[DFT-r2SCAN] Sr₅Au₂In (I4/mcm): colour CIELAB (L*) = 84, colour CIELAB (a*) = -4, colour CIELAB (b*) = 0.00, colour CIELAB (C*) = 4
[DFT-r2SCAN] EuCuGa₃ (I4mm): colour CIELAB (L*) = 80, colour CIELAB (a*) = -1, colour CIELAB (b*) = 5, colour CIELAB (C*) = 5